Computed values

crystal & space group & theory & shear modulus [GPa] & Young's modulus (Y) [GPa] & ν & calculated density [g/cm^3] & bulk modulus −V(∂P/∂V) [GPa] & universal elastic anisotropy (A$_{U}$) & experiment \\
\hline
ScGa7N8 & Cm & r²SCAN & 95.0 & 244 & 0.28 & 5.70 & 187 & 0.06 & - \\
intermetallic LaMg$_{4}$Cu & P-62m & r²SCAN & 19.3 & 50.8 & 0.31 & 3.57 & 45.2 & 3.1 & - \\
molybdenum iridium boride Mo$_{3}$IrB$_{3}$ & Cmcm & r²SCAN & 175 & 444 & 0.27 & 11 & 324 & 0.22 & - \\
chromium palladium platinum phosphide CrPd$_{4}$PtP & P4/mmm & r²SCAN & 67.4 & 180 & 0.34 & 11.2 & 184 & 0.66 & - \\
ordered Ga$_{0.75}$Al$_{0.25}$N & P-43m & r²SCAN & 117 & 293 & 0.26 & 5.45 & 200 & 1.1 & - \\
intermetallic Th$_{5}$Pb$_{3}$ & P6$_{3}$/mcm & r²SCAN & 32.9 & 86.1 & 0.31 & 11.5 & 74.1 & 0.39 & - \\
PtSbAs & P213 & r²SCAN & 82.2 & 204 & 0.24 & 10.6 & 133 & 0.29 & - \\
CsSn2Br5 & I4/mcm & r²SCAN+rVV10 & 9.3 & 23.0 & 0.24 & 4.73 & 14.1 & 0.56 & - \\
RhYF₆ & R3̄, no. 148 & r²SCAN & 19.9 & 43.2 & 0.09 & 4.33 & 13.0 & 5.5 & - \\
intermetallic Ba$_{2}$Pd$_{2}$Sn & Fdd2 & r²SCAN & 16.2 & 43.1 & 0.33 & 7.06 & 41.2 & 0.84 & - \\
platinum aluminum germanide Pt$_{5}$AlGe & P4/mmm & r²SCAN & 85.0 & 226 & 0.33 & 16.4 & 222 & 0.38 & - \\
SrRuIn4 & Pmma & r²SCAN & 28.6 & 74.1 & 0.30 & 7.36 & 60.4 & 0.82 & - \\
intermetallic Cu$_{2}$Au$_{3}$ & I4/mmm & r²SCAN & 26.8 & 76.1 & 0.42 & 15.7 & 155 & 2.6 & - \\
titanium ruthenium antimonide Ti$_{5}$Ru$_{6}$Sb & Immm & r²SCAN & 124 & 315 & 0.27 & 9.11 & 230 & 0.09 & - \\
intermetallic Sc$_{4}$CoRu$_{3}$ & I4/mmm & r²SCAN & 59.0 & 154 & 0.30 & 6.95 & 131 & 0.36 & - \\
intermetallic Sr$_{2}$Rh$_{4}$Ga$_{3}$Sn & P-4m2 & r²SCAN & 31.4 & 85.4 & 0.36 & 7.68 & 102 & 0.22 & - \\
La2CoPt3Ge4 & P-4m2 & r²SCAN & 50.7 & 134 & 0.33 & 10.6 & 128 & 0.43 & - \\
magnesium iron phosphide MgFeP & Pnma & r²SCAN & 65.4 & 159 & 0.21 & 4.31 & 91.7 & 0.13 & - \\
barium lanthanum copper silicide BaLaCuSi$_{3}$ & Fmmm & r²SCAN & 53.6 & 130 & 0.21 & 5.04 & 73.7 & 0.10 & - \\
natroxalate (Na$_{2}$C$_{2}$O$_{4}$) & - & r²SCAN & 20.2 & 52.3 & 0.30 & 2.39 & 39.1 & 1.1 & - \\
intermetallic Sc$_{2}$Pt$_{2}$Al & Immm & r²SCAN & 48.1 & 129 & 0.35 & 9.24 & 137 & 1.8 & - \\
zinc indium selenide ZnIn$_{2}$Se$_{4}$ & P-42m & r²SCAN+rVV10 & 21.6 & 55.4 & 0.28 & 5.40 & 42.7 & 1.1 & ZnIn2Se4 (tetragonal, I-4): density 5.443 g/cm³ (calculated from measured lattice constants) \\
lanthanum zinc silicide LaZn$_{4}$Si$_{3}$ & P4/mmm & r²SCAN & 50.5 & 127 & 0.26 & 5.62 & 86.6 & 0.71 & - \\
strontium calcium boride SrCa$_{2}$B$_{18}$ & P4/mmm & r²SCAN & 100 & 248 & 0.23 & 2.80 & 155 & 2.6 & - \\
Ta2Nb5W & I4/mmm & r²SCAN & 41.0 & 115 & 0.40 & 11.8 & 197 & 0.75 & - \\
Mg3Au2Al & Immm & r²SCAN & 29.2 & 77.4 & 0.33 & 7.15 & 73.1 & 1.0 & - \\
Nb4Ge2CN & P-3m1 & r²SCAN & 95.3 & 248 & 0.30 & 7.91 & 207 & 1.2 & - \\
intermetallic HfCoCuIn & F-43m & r²SCAN & 72.5 & 185 & 0.28 & 11 & 138 & 0.57 & - \\
titanium indium nitride Ti$_{3}$InN & C2/m & r²SCAN & 70.6 & 182 & 0.29 & 6.03 & 140 & 0.77 & Ti3InN (cubic, Pm-3m): density 6.15 g/cm³ (X-ray density) \\
AlZnPt$_{2}$Co$_{2}$Ti$_{2}$ & P-4m2 & r²SCAN & 82.9 & 217 & 0.31 & 10.4 & 187 & 1.2 & - \\
Rb$_{4}$Ge$_{3}$B$_{6}$O$_{17}$ & Cc & r²SCAN & 29.1 & 71.3 & 0.22 & 3.66 & 42.6 & 0.61 & - \\
LaCuZnP2 & P3m1 & r²SCAN & 40.0 & 104 & 0.31 & 5.66 & 90.0 & 2.1 & - \\